- w-ZnO:Ca with Ca at 25% of cation sites, (0001) film at +1% biaxial strain, one quasi-random Zn36Ca12O48 cell: LDA (remark: not checked against measurements) electromechanical coupling kt² 22.2 %
- gas-phase dissociation Ru(allyl)(CO)2 → Ru(allyl)(CO) + CO: PBE0-D3(BJ)//ωB97X-D3(BJ) (remark: not checked against measurements) bond dissociation energy at 0 K 2.18 eV
- PH adsorbed on Si-terminated Mo3Si(110): optB88-vdW//rev-vdW-DF2 (remark: the same calculation in rev-vdW-DF2 missed its lab check) formation energy (against PH3(g) and H2(g)) -1.27 eV
- O-site N dopant in a-Ga2O3, at an O site originally bonded to Ga at 1.86 Å, Ga at 1.90 Å, Ga at 1.92 Å: r²SCAN (remark: a learned potential made the glass; not checked against measurements, and a related check on crystals missed; one site in one model) transition level above valence band (+1/-1) 0.91 eV
- antipolar o-Hf0.5Zr0.5O2 (201) film (Pbca, freestanding, 8 cation layers thick), indexed on a 10.0 × 5.2 × 5.1 Å cell, Hf and Zr in alternate planes, bare: r2SCAN+rVV10 (remark: not checked against measurements; the k-mesh can miss a band edge) ionisation energy (mean of both faces) 6.12 eV, electron affinity (mean of both faces) 2.02 eV, computed band gap (counting any surface states) 4.1 eV
- the gas-phase dissociation GeMe3(StBu)⁺ → GeMe2(StBu) + CH3⁺: ωB97M-V//ωB97X-D3(BJ) (remark: not checked against measurements) dissociation energy at 0 K 5.07 eV
- rutile TiO2 with 1 Mg for Ti and 1 O vacancy in 12 formula units, lowest arrangement found, stress-free, space group Pm, the ideal rutile cell's axes a ≤ b, single domain at 0 K and fixed strain: r2SCAN+rVV10 with PBEsol's Born charges and ε∞ (remark: this method missed its lab check; the cell is polar, so this may be a frozen ferroelectric's response; undoped rutile TiO2 comes out much too soft) permittivity between fields of ±1 MV/cm (along c) 216, polarization induced by 1 MV/cm (along c, in the stiffer sense) 16.12 μC/cm², energy density stored at 1 MV/cm (along c, in the stiffer sense) 6.36 J/cm³, polarization induced by 1 MV/cm (along c, in the softer sense) 21.94 μC/cm², energy density stored at 1 MV/cm (along c, in the softer sense) 9.46 J/cm³
- gaseous ZrC17H34O6 in the saturated vapor over solid Zr2(C8H13O3)2(OiPr)6 (C8H13O3 has SMILES CC([O-])=CC(=O)OC(C)(C)C), molecular crystal, space group P-1, 2 formula units per primitive cell: PBE0-D4//rev-vdW-DF2 (remark: the same calculation in rev-vdW-DF2 missed its lab check on differences between like compounds; melting and decomposition are ignored; this method overstates metal-organics' vapor pressures, on average over tenfold; a very soft mode may overstate the entropy and pressure) mole fraction (at the temperature where the vapor pressure is 1 Torr) 0.40
- cleavage of the Si–O bond of the borosilicate glass model cluster Si(OH)3-OB(OH)3⁻ by aqueous H3PO4, 3 further explicit waters, etchant at 1 mol/L, associative path: PBE0-D3(BJ)/SMD//B3LYP-D4 (remark: this method missed its lab check) Gibbs energy of the reactant complex relative to the separated reactants (25 °C) -22.0 kJ/mol, Gibbs energy of the first transition state relative to the separated reactants (Si-O forms, 25 °C) 38.0 kJ/mol, Gibbs energy of the first intermediate relative to the separated reactants (adduct, 25 °C) 31.1 kJ/mol, Gibbs energy of the second transition state relative to the separated reactants (H transfer, 25 °C) 39.6 kJ/mol, Gibbs energy of the second intermediate relative to the separated reactants (adduct, 25 °C) 17.3 kJ/mol, Gibbs energy of the third transition state relative to the separated reactants (Si-O breaks and H transfer, 25 °C) 25.6 kJ/mol
- non-crystalline HfO2 with 6.7 surface OH groups per square nanometer, inhibitor layer of 2,2,6,6-tetramethyl-3,5-heptanedione (enol) (bound by Hthd + OH* → C11H19O2* + H2O), 1.19 nm² cell, 0.8 molecules per nm²: r2SCAN+rVV10 (remark: one patch of a glass that a learned potential made) mean length of the O-Hf bonds to the surface 2.18 Å, mean Bader charge of a molecule's largest adsorbed fragment -0.72 e, change in the cell's dipole moment from the uninhibited surface (positive if its positive end points outward) 0.54 e Å
- (0001)-cut slab of B4 (wurtzite, P63mc) AlN with 2 cationic layers and vacuum on both sides, bare, faces named by its polarization as cut: r2SCAN+rVV10 (remark: this method missed its lab check; the film left that phase as it relaxed, and what it became depends on the search) change from the bulk in the spacing between cation layers 1 and 2 (counted from the polarization's positive face) -17.8 %
- filled skutterudite LaFe4P12, r2SCAN structure: r2SCAN + Boltzmann transport with a constant mean free path (remark: this method missed its lab check) ordinary weak-field Hall coefficient at 295 K (negative if electron-like) 7.13 ×10⁻¹⁰ m³/C